{"formula": "Rb2Li4O3", "sg": "C2/m", "xc": "r2SCAN+U", "calculated direct gap Eg^dir [eV]": 3.41}
{"formula": "As8S14", "sg": "P-1", "xc": "r2SCAN+D4", "heat of formation [eV atom⁻¹]": -0.07}